Within GGA-PBE, Li4Ag2PbBi (space group No. 160) is found to have a density of states within about 0.4 eV of the Fermi energy of 0.194 states/eV per atom.